At the HSE06 on r²SCAN geometries level, an O atom (bonded to 3 In and 1 Zn; 3.82 Å from the defect) at interstitial H (charge -1; as a hydroxyl; nearest metals In at 2.5 Å, Zn at 2.6 Å, In at 2.6 Å, Ga at 2.8 Å and Zn at 2.8 Å) in a-InGaZnO4 model prepared by cooling at 3 K/ps (remark: such values missed their lab check; a learned potential made the glass; it may ionize in a larger cell; metals trap two of the electrons, and in HSE06 such forms are almost never as stable as charge +1) shows a ¹⁷O NMR quadrupolar coupling parameter C_Q of 2.24 MHz.

At the r²SCAN level, an O atom (bonded to 4 In; 3.85 Å from the defect) at interstitial H (charge -1; as H on metal; nearest metals In at 1.7 Å, In at 1.9 Å, In at 2.7 Å, In at 2.8 Å and In at 3.4 Å) in In-Zn-O in the amorphous phase (In:Zn at. ratio 1:1) (remark: such values missed their lab check; a learned potential made the glass; usually not the lowest form at this charge) shows a ¹⁷O NMR quadrupolar coupling parameter C_Q of -1.48 MHz and an EFG tensor asymmetry of 0.78.

At the HSE06 on r²SCAN geometries level, an O atom (bonded to 3 In and 1 Zn; 3.24 Å from the defect) at interstitial H (charge -1; as H on metal; nearest metals In at 1.9 Å, In at 2.0 Å, Zn at 2.5 Å, Ga at 2.7 Å and Zn at 3.1 Å) in amorphous InGaZnO_x (In/Ga/Zn molar ratio 2/2/1) (remark: such values missed their lab check; a learned potential made the glass; usually not the lowest form at this charge; includes a lasting rearrangement of the glass) shows a ¹⁷O NMR quadrupolar coupling parameter C_Q of -3.40 MHz.

At the HSE06 on r²SCAN geometries level, an O atom (bonded to 4 In at 2.05 to 2.56 Å) in amorphous InGaZnO_x (In/Ga/Zn molar ratio 3/1/2) (defect-free quenched configuration #3) (remark: such values missed their lab check; a learned potential made the glass) shows a ¹⁷O NMR quadrupolar coupling parameter C_Q of -2.91 MHz.

At the LAK on r²SCAN geometries level, an O atom (bonded to 2 In and 2 Ga at 2.07 to 2.14 Å) in In-Ga-O in the amorphous phase (In:Ga at. ratio 1:2) (defect-free quenched configuration #1) (remark: such values missed their lab check; a learned potential made the glass; the sign means little, as η is near 1) shows a ¹⁷O NMR quadrupolar coupling parameter C_Q of 1.56 MHz.

At the r²SCAN level, an O atom (bonded to 3 Ga; 2.74 Å from the defect) at an O vacancy holding one H (charge -1; as H on metal; the missing O was bonded to 1 In and 2 Ga; nearest metals Ga at 1.6 Å, Ga at 2.2 Å, In at 2.5 Å, Ga at 2.7 Å and Ga at 3.5 Å) in amorphous InGaZnO_x (In/Ga/Zn molar ratio 2/3/1) (remark: such values missed their lab check; a learned potential made the glass; it may ionize in a larger cell; metals trap two of the electrons, and in HSE06 such forms are almost never as stable as charge +1) shows a ¹⁷O NMR quadrupolar coupling parameter C_Q of 5.01 MHz and an EFG tensor asymmetry of 0.52.

According to r²SCAN, an O atom (bonded to 3 In at 2.04 to 2.15 Å) in amorphous In-Ga-Zn oxide (In:Ga:Zn = 4:1:1) (defect-free, quenched sample 1) (remark: such values missed their lab check; a learned potential made the glass) has a ¹⁷O NMR quadrupolar coupling parameter C_Q of 5.31 MHz and an EFG tensor asymmetry of 0.72.

At the r²SCAN level, an O atom (bonded to 4 Zn; 3.86 Å from the defect) at interstitial H (charge -1; as a hydroxyl; nearest metals Zn at 2.2 Å, Zn at 2.7 Å, In at 2.7 Å, Zn at 2.7 Å and Zn at 2.8 Å) in amorphous In-Ga-Zn oxide (In:Ga:Zn = 1:1:4) (remark: such values missed their lab check; a learned potential made the glass; it may ionize in a larger cell; metals trap two of the electrons, and in HSE06 such forms are almost never as stable as charge +1) shows a ¹⁷O NMR quadrupolar coupling parameter C_Q of -1.57 MHz and an EFG tensor asymmetry of 0.16.

According to HSE06 on r²SCAN geometries, an O atom (bonded to 1 Ga and 3 Zn at 1.84 to 2.07 Å) in amorphous InGaZnO_x (In/Ga/Zn molar ratio 1/1/2) (defect-free quenched configuration #3) (remark: such values missed their lab check; a learned potential made the glass; the sign means little, as η is near 1) has a ¹⁷O NMR quadrupolar coupling parameter C_Q of 1.94 MHz.

At the HSE06 on r²SCAN geometries level, an O atom (bonded to 2 In and 1 Ga; 3.79 Å from the defect) at interstitial H (charge -1; as a hydroxyl; nearest metals Ga at 2.4 Å, In at 2.7 Å, In at 2.8 Å, In at 2.8 Å and In at 3.2 Å) in In-Ga-O in the amorphous phase (In:Ga at. ratio 2:1) (remark: such values missed their lab check; a learned potential made the glass; it may ionize in a larger cell; metals trap two of the electrons, and in HSE06 such forms are almost never as stable as charge +1) shows a ¹⁷O NMR quadrupolar coupling parameter C_Q of 5.37 MHz.

At the LAK on r²SCAN geometries level, an O atom (bonded to 3 In; 3.19 Å from the defect) at an O vacancy holding two H (charge 0; as two H on metals; the missing O was bonded to 4 In; nearest metals In at 2.1 Å, In at 2.4 Å, In at 2.7 Å, In at 2.8 Å and In at 3.5 Å) in amorphous In2O3 (remark: such values missed their lab check; a learned potential made the glass; includes a lasting rearrangement of the glass) shows a ¹⁷O NMR quadrupolar coupling parameter C_Q of 4.39 MHz.

According to HSE06 on r²SCAN geometries, an O atom (bonded to 3 Ga at 1.85 to 1.98 Å) (the higher in coupling of 2 such) in amorphous Ga2O3 (defect-free quenched configuration #4) (remark: such values missed their lab check; a learned potential made the glass) has a ¹⁷O NMR quadrupolar coupling parameter C_Q of 6.78 MHz.

According to r²SCAN, an O atom (bonded to 3 In and 1 Zn; 3.72 Å from the defect) at interstitial H (charge +1; as a hydroxyl; nearest metals Ga at 2.4 Å, In at 2.6 Å, In at 2.7 Å, In at 2.8 Å and In at 3.1 Å) in amorphous InGaZnO_x (In/Ga/Zn molar ratio 2/1/3) (remark: such values missed their lab check; a learned potential made the glass) has a ¹⁷O NMR quadrupolar coupling parameter C_Q of 2.08 MHz and an EFG tensor asymmetry of 0.33.

At the LAK on r²SCAN geometries level, an O atom (bonded to 2 Ga and 1 Zn; to 2 Ga and 2 Zn without the defect; 3.30 Å from the defect) at an O vacancy (charge 0; the missing O was bonded to 1 Ga and 2 Zn; nearest metals Ga at 1.5 Å, Zn at 1.6 Å, Zn at 2.0 Å, Ga at 3.1 Å and Zn at 3.6 Å) in Ga-Zn-O in the amorphous phase (Ga:Zn at. ratio 1:2) (remark: such values missed their lab check; a learned potential made the glass) shows a ¹⁷O NMR quadrupolar coupling parameter C_Q of 4.18 MHz.

According to r²SCAN, an O atom (bonded to 1 Ga and 2 Zn; 3.83 Å from the defect) at interstitial H (charge -1; as a hydroxyl; nearest metals Zn at 2.4 Å, Zn at 2.4 Å, Zn at 2.6 Å, Zn at 2.7 Å and In at 2.7 Å) in amorphous In-Ga-Zn oxide (In:Ga:Zn = 1:3:6) (remark: such values missed their lab check; a learned potential made the glass; it may ionize in a larger cell; metals trap two of the electrons, and in HSE06 such forms are almost never as stable as charge +1) has a ¹⁷O NMR quadrupolar coupling parameter C_Q of 4.74 MHz and an EFG tensor asymmetry of 0.64.

At the HSE06 on r²SCAN geometries level, an O atom (bonded to 3 In and 1 Zn; 3.37 Å from the defect) at an O vacancy (charge +2; the missing O was bonded to 1 In and 2 Ga; nearest metals Ga at 2.3 Å, In at 2.5 Å, Ga at 2.6 Å, In at 3.1 Å and In at 3.6 Å) in amorphous InGaZnO_x (In/Ga/Zn molar ratio 2/1/1) (remark: such values missed their lab check; a learned potential made the glass) shows a ¹⁷O NMR quadrupolar coupling parameter C_Q of -3.76 MHz.

According to r²SCAN, an O atom (bonded to 1 In and 2 Ga; 3.83 Å from the defect) at an O vacancy holding one H (charge -1; as H on metal; the missing O was bonded to 2 In and 1 Ga; nearest metals Ga at 1.6 Å, In at 1.9 Å, In at 2.3 Å, In at 3.2 Å and Zn at 3.3 Å) in amorphous In-Ga-Zn oxide (In:Ga:Zn = 1:2:1) (remark: such values missed their lab check; a learned potential made the glass; metals trap two of the electrons, and in HSE06 such forms are almost never as stable as charge +1) has a ¹⁷O NMR quadrupolar coupling parameter C_Q of 5.80 MHz and an EFG tensor asymmetry of 0.51.

According to LAK on r²SCAN geometries, an O atom (bonded to 2 In and 2 Zn; 2.94 Å from the defect) at an O vacancy (charge 0; the missing O was bonded to 1 In and 3 Zn; nearest metals Zn at 1.7 Å, Zn at 1.8 Å, In at 2.0 Å, Zn at 2.4 Å and In at 3.3 Å) in amorphous In-Zn oxide (In:Zn = 1:3) (remark: such values missed their lab check; a learned potential made the glass) has a ¹⁷O NMR quadrupolar coupling parameter C_Q of 1.41 MHz.

According to r²SCAN, an O atom (bonded to 3 Ga at 1.85 to 1.87 Å) in In-Ga-O in the amorphous phase (In:Ga at. ratio 1:5) (defect-free quenched configuration #2) (remark: such values missed their lab check; a learned potential made the glass) has a ¹⁷O NMR quadrupolar coupling parameter C_Q of 4.97 MHz and an EFG tensor asymmetry of 0.06.

At the HSE06 on r²SCAN geometries level, an O atom (bonded to 2 In and 2 Zn at 1.99 to 2.19 Å) in amorphous InGaZnO_x (In/Ga/Zn molar ratio 5/1/6) (defect-free quenched configuration #4) (remark: such values missed their lab check; a learned potential made the glass) shows a ¹⁷O NMR quadrupolar coupling parameter C_Q of 3.08 MHz.

According to HSE06 on r²SCAN geometries, an O atom (neighbours Ga at 1.86 Å (which has 4 O), Zn at 1.93 Å (4 O), In at 2.03 Å (6 O); 3.53 Å from the defect) at interstitial H (charge -1; as H on metal; nearest metals Zn at 1.7 Å, Ga at 1.7 Å, Zn at 2.8 Å, Zn at 2.9 Å and Ga at 3.1 Å) in amorphous InGaZnO_x (In/Ga/Zn molar ratio 5/1/3) (remark: such values missed their lab check; a learned potential made the glass; usually not the lowest form at this charge; includes a lasting rearrangement of the glass) has a ¹⁷O NMR quadrupolar coupling parameter C_Q of 5.40 MHz and an EFG tensor asymmetry of 0.39.

According to r²SCAN, an O atom (bonded to 3 In and 1 Ga; to 2 In and 1 Ga without the defect; 3.31 Å from the defect) at an O vacancy holding two H (charge +2; as one H on metal and a hydroxyl; the missing O was bonded to 3 In and 1 Ga; nearest metals Ga at 1.7 Å, In at 2.3 Å, In at 2.6 Å, In at 2.9 Å and In at 3.3 Å) in amorphous In-Ga-Zn oxide (In:Ga:Zn = 3:1:1) (remark: such values missed their lab check; a learned potential made the glass) has a ¹⁷O NMR quadrupolar coupling parameter C_Q of 3.10 MHz and an EFG tensor asymmetry of 0.18.

According to r²SCAN, an O atom (bonded to 3 In and 1 Ga at 1.95 to 2.51 Å) in In-Ga-O in the amorphous phase (In:Ga at. ratio 3:1) (defect-free quenched configuration #4) (remark: such values missed their lab check; a learned potential made the glass) has a ¹⁷O NMR quadrupolar coupling parameter C_Q of 3.77 MHz and an EFG tensor asymmetry of 0.86.

According to LAK on r²SCAN geometries, an O atom (bonded to 3 Ga and 1 Zn; 2.67 Å from the defect) at an O vacancy holding one H (charge -1; as H on metal; the missing O was bonded to 3 Ga; nearest metals Ga at 1.5 Å, Ga at 1.7 Å, Ga at 2.1 Å, Ga at 3.2 Å and Ga at 3.4 Å) in Ga-Zn-O in the amorphous phase (Ga:Zn at. ratio 5:1) (remark: such values missed their lab check; a learned potential made the glass; metals trap two of the electrons, and in HSE06 such forms are almost never as stable as charge +1) has a ¹⁷O NMR quadrupolar coupling parameter C_Q of 4.15 MHz.

According to LAK on r²SCAN geometries, an O atom (bonded to 2 Ga and 1 Zn; 3.62 Å from the defect) at an O vacancy holding two H (charge +2; as one H on metal and a hydroxyl; the missing O was bonded to 2 In and 1 Ga; nearest metals Ga at 1.9 Å, In at 2.1 Å, In at 2.2 Å, Ga at 3.2 Å and Ga at 3.2 Å) in amorphous In-Ga-Zn oxide (In:Ga:Zn = 1:3:2) (remark: such values missed their lab check; a learned potential made the glass) has a ¹⁷O NMR quadrupolar coupling parameter C_Q of 4.97 MHz.

At the LAK on r²SCAN geometries level, an O atom (bonded to 3 Ga; 3.11 Å from the defect) at an O vacancy holding two H (charge +2; as one H on metal and a hydroxyl; the missing O was bonded to 1 In and 2 Ga; nearest metals In at 2.0 Å, Ga at 2.2 Å, Ga at 2.2 Å, Ga at 3.2 Å and In at 3.3 Å) in In-Ga-O in the amorphous phase (In:Ga at. ratio 1:1) (remark: such values missed their lab check; a learned potential made the glass; the structure isn't a minimum in HSE06) shows a ¹⁷O NMR quadrupolar coupling parameter C_Q of 3.80 MHz.

At the LAK on r²SCAN geometries level, an O atom (bonded to 2 In, 1 Ga and 1 Zn; 3.20 Å from the defect) at interstitial H (charge -1; as a hydroxyl; nearest metals Zn at 2.3 Å, Zn at 2.5 Å, Zn at 2.7 Å, In at 2.7 Å and In at 2.8 Å) in amorphous InGaZnO_x (In/Ga/Zn molar ratio 4/2/3) (remark: such values missed their lab check; a learned potential made the glass; it may ionize in a larger cell; metals trap two of the electrons, and in HSE06 such forms are almost never as stable as charge +1) shows a ¹⁷O NMR quadrupolar coupling parameter C_Q of 2.64 MHz.

At the r²SCAN level, an O atom (bonded to 3 In and 1 Zn; 3.26 Å from the defect) at an O vacancy holding one H (charge +1; as H on metal; the missing O was bonded to 4 In; nearest metals In at 2.1 Å, In at 2.2 Å, In at 2.6 Å, In at 3.0 Å and In at 3.5 Å) in In-Zn-O in the amorphous phase (In:Zn at. ratio 2:1) (remark: such values missed their lab check; a learned potential made the glass; the sign means little, as η is near 1) shows a ¹⁷O NMR quadrupolar coupling parameter C_Q of 3.36 MHz and an EFG tensor asymmetry of 0.91.